DFT results

Formula & Space group & System & Theory & Result \\
\hline
Hg2STe & R3m & Sb substituting for Te, 1 in 7 & DFT (PBEsol) & density of states within about 0.4 eV of the Fermi level 0.159 states/eV per atom \\
HfNbC$_2$ & R$\bar{3}$m & - & DFT (PBEsol) & density of states within about 0.4 eV of the Fermi level 0.303 states/eV per atom \\
KInSn & F$\bar{4}$3m & lead incorporated on the indium sublattice (Pb$_{In}$), 1-in-8 replacement & DFT (PBEsol) & density of states within about 0.4 eV of the Fermi level 0.161 states/eV per atom \\
SnSi$_5$C$_4$Ge$_2$ & P1 & neutral germanium vacancy (V$_{Ge}$) (next to 4 Si), 24-atom supercell & rev-vdW-DF2 & density of states within about 0.4 eV of the Fermi level 0.135 states/eV per atom \\
Rh$_2$CoCu$_3$Ni$_2$ & Fmm2 & - & DFT (PBEsol) & density of states within about 0.4 eV of the Fermi level 1.246 states/eV per atom; spin polarisation near the Fermi level -36.20 %; largest spin moment on one atom 1.688 μB \\
MoSiC2 & P-4m2 & neutral C-on-Si antisite, under +1% of biaxial strain in the (001) plane (on the ordered crystal's own axes), 32-atom cell & DFT (PBE) & density of states within about 0.4 eV of the Fermi level 0.486 states/eV per atom \\
CoAuSi$_2$ & Pmn2$_1$ & copper incorporated on the gold sublattice (Cu$_{Au}$), dopant: Cu, 12.5% & DFT (PBE) & density of states within about 0.4 eV of the Fermi level 0.364 states/eV per atom \\
W3AlMo2N6 & Cm & neutral N vacancy (next to 1 Al, 1 Mo and 4 W), 36-atom cell & DFT (PBE) & density of states within about 0.4 eV of the Fermi level 0.344 states/eV per atom \\